| crystal | space group | case | functional | surface energy [J/m2] |
|---|---|---|---|---|
| L11 NiCu | R-3m | (10-10) surface, 3.6 Å film | EAM (force field) | 1.87 |